We ran HSE06 on r2SCAN geometries on a Zn atom (bonded to 4 O at 1.93 to 2.16 Å) in amorphous In-Ga-Zn oxide (In:Ga:Zn = 2:1:1) (defect-free, quenched sample 7) (remark: such values missed their lab check; a learned potential made the glass) and found that its ⁶⁷Zn C_Q is 24.8 MHz.

When aluminum incorporated on the gallium sublattice in corundum-type Ga₂O₃ is calculated with r2SCAN with HSE06 band edges + a polaron self-interaction correction (remark: such peaks were too low in GaN), the luminescence band maximum for radiative capture of an electron by the defect with charge +1 is 2.54 eV.

When an isolated system of one neutral oxygen atom and one neutral rubidium atom (lowest electronic state found, relative to the separate atoms) is calculated with scalar-relativistic CCSD(T) (remark: not checked against measurements), the two-body interaction energy at 1 Å separation is 44.12 eV, the two-body interaction energy at 1.1 Å separation is 26.05 eV, the two-body interaction energy at 1.2 Å separation is 15.49 eV, the two-body interaction energy at 1.3 Å separation is 9.199 eV, the two-body interaction energy at 1.4 Å separation is 5.300 eV and the two-body interaction energy at 1.5 Å separation is 2.726 eV.

When an interstitial titanium atom in aluminum antimonide AlSb is calculated with r2SCAN+rVV10 with HSE06 band edges (remark: a lower state may be missing; a charge may not be stable), the E_ZPL (electron capture, initial charge +2) is 1.53 eV, the dFC (electron capture, initial charge state +2) is 0.10 eV, the average vibrational quantum for electron capture by a centre of charge +2 is 27 meV, the Huang–Rhys factor S (lower bound, electron capture, q = +2) is 3.7, the classical electron capture barrier for charge state +2 is 5.12 eV and the emission FWHM at 300 K for electron capture in charge state +2 is 0.18 eV.

We ran r2SCAN+rVV10 on the ferroelectric orthorhombic phase of HfO₂ with 75% Zr on cation sites, the dopants filling neighbouring cation layers perpendicular to [010] one after another (stress-free, Zr24Hf8O64 cell, uniform polarization reversal with oxygen crossing the cation planes, through Pbcm) and found that its mean anion displacement relative to the cations is 0.693 Å and its effective charge per anion over the polarization reversal path is -2.03 e.

When a complex of sulfur incorporated on the oxygen sublattice and an interstitial fluorine atom in baddeleyite-type HfO₂ (charge -1, on the O site with 3 Hf at 2.04 to 2.14 Å) is calculated with DFT (r2SCAN), the O QTAIM charge (single atom, 3.8 Å from the defect centre, higher-valued of 2 site types there) is -1.29 e.

When V_O+NH near the interface of amorphous SiO₂ on amorphous InGaZnO₄ (3.3 Å into the amorphous InGaZnO4 from interface 1) is calculated with TASK (remark: one site in one model; a metastable level in HSE06; the glass itself may hold the carrier; the same calculation in HSE06 missed its lab check), the thermodynamic transition level ε(+1/0) relative to the valence band maximum of amorphous InGaZnO₄ is 0.25 eV.

We ran RPBE//r2SCAN+rVV10 on the reaction SiH2I2(g) → SiH2I* + I* (dissociative adsorption; the two halves go to neighbouring atoms of two dimers in one row) at whichever two nearby dimer atoms give the lowest path (bare Si and bare Si) on bare silicon (001) wafer surface, 2×1 reconstructed (2.36 nm² cell) (remark: r2SCAN+rVV10 missed its lab check on barriers; a lower path may exist; a state with two lone dangling bonds may have a lower, spin-polarized form) and found that its surface reaction barrier from the adsorbed reactant, E_act is 0.23 eV, its relative energy of the transition state (zero = separated reactants) is 0.27 eV, its reverse barrier height Eb,rev is 1.92 eV and its effective energy barrier (largest climb from any state to any later state on the path) is 0.27 eV.

We ran r2SCAN on r2SCAN+rVV10 geometries on an F atom (bonded to Mo, and to Ti of the surface; accepting an H bond from O; one of 3 alike) of intact adsorbed MoF6 on TiN(111) with a mixed O/OH termination (O:OH = 2:1) filling all sites of the next N layer (coverage 1.08 per nm²) (remark: an idealized termination; may be in another magnetic state; a bond of the surface opens) and found that its atoms-in-molecules (AIM) charge on F in the ground state is -0.72 e, its Bader charge of F with the core hole (hole charge included) is -0.02 e, its Bader electrons gained by the adsorbate upon core-hole creation (overestimates the charge transfer) is 0.63 and its spread of the F 1s initial-state shifts across like atoms (highest minus lowest) is 0.32 eV.

We ran LAK on r2SCAN geometries on a Ga atom (bonded to 5 O at 1.88 to 1.97 Å) in amorphous In-Ga-Zn oxide (In:Ga:Zn = 1:3:2) (defect-free, quenched sample 5) (remark: such values missed their lab check; a learned potential made the glass) and found that its gallium-71 quadrupolar coupling C_Q is 11.3 MHz.

We ran LAK + Boltzmann transport with a constant mean free path on the zirconium copper antimonide Zr₅CuSb₃ (P6₃/mcm) (r2SCAN structure) (remark: the same calculation in r2SCAN missed its lab check; so anisotropic that a polycrystal's value can lie far from the mean) and found that its apparent charge-carrier density from the modulus of the mean Hall constant at 295 K is 1.56 ×10²² cm⁻³ and its Hall mobility μH at 295 K per nanometer of mean free path is 1.70 cm²/(V s).

We ran HSE06 on r2SCAN+rVV10 geometries on an unsupported 8-cation-layer Hf₀.₅Zr₀.₅O₂ (001) slab cleaved from the monoclinic P21/c phase (Hf and Zr in alternate planes, with 2 H2O taken up on each face per 27 Å² cell) (remark: not checked against measurements; sensitive to the arrangement of H; the k-mesh can miss a band edge) and found that its ionisation potential referenced to the higher of the two faces' vacuum levels is 7.21 eV, its IE (lower-E_vac face) is 6.91 eV, its χ (face with higher E_vac) is 1.82 eV, its electron affinity of the surface with the lower vacuum level is 1.51 eV and its theoretical band gap Eg (counting any surface states) is 5.40 eV.

We ran r2SCAN with semicore states on an O atom (bonded to 4 In at 2.11 to 2.59 Å) (the lower in coupling of 2 such) in In₂O₃ in the amorphous phase (defect-free, quenched sample 4) (remark: such values missed their lab check; a learned potential made the glass) and found that its C_Q (e²qQ/h) of ¹⁷O is -3.01 MHz.

When an O vacancy in amorphous In-Ga-Zn oxide (In:Ga:Zn = 3:1:1) (Fermi level at the conduction band minimum, against ½O2) is calculated with hybrid DFT (HSE06) (remark: a learned potential made the glass; not checked against measurements), the standard deviation over samples of the formation energy at the most stable site, charge +2 is 0.36 eV and the standard deviation over samples of the formation energy at the most stable site, charge 0 is 0.14 eV.

We ran DFT (PBEsol) on H atoms randomly occupying interstitial sites in Ir (Fm3̄m) (2.9 per 100 lattice sites) and found that its typical H–H NN distance is 4.59 Å, its typical nearest-neighbor distance from H to Ir is 1.94 Å and its typical Ir–Ir NN distance is 2.69 Å.

When a Ga atom (bonded to 4 O; 3.61 Å from the defect) at interstitial H (charge -1; as a hydroxyl; nearest metals Zn at 2.4 Å, Zn at 2.5 Å, Zn at 2.6 Å, In at 3.3 Å and Ga at 3.4 Å) in low-density amorphous structure of InGaZnO₄ at 5.53 grams per cubic centimetre is calculated with HSE06 on r2SCAN geometries (remark: such values missed their lab check; a learned potential made the glass; it may ionize in a larger cell; metals trap two of the electrons, and in HSE06 such forms are almost never as stable as charge +1; includes a lasting rearrangement of the glass), the gallium-71 quadrupolar coupling C_Q is -9.8 MHz.